Simulation summary

VNi2AgS4 in P-42m | r2SCAN | density of states within about 0.2 eV of the Fermi level: 0.540 states/eV per atom | spin polarisation near the Fermi level: -97.51 % | largest spin moment on one atom: 0.754 μB
SnSr4P in P4/mmm | MS2 | density of states within about 0.2 eV of the Fermi level: 0.437 states/eV per atom
Al3Rh2Mn in P4/mmm, (001) in-plane biaxial strain of +1.5% | PBEsol+SOC | density of states within about 0.2 eV of the Fermi level: 0.411 states/eV per atom | largest spin moment on one atom: 2.186 μB | largest orbital moment on one atom, in size: 0.039 μB
TaVGe4 in C2/m, at 10 gigapascals | PBEsol | density of states within about 0.2 eV of the Fermi level: 0.325 states/eV per atom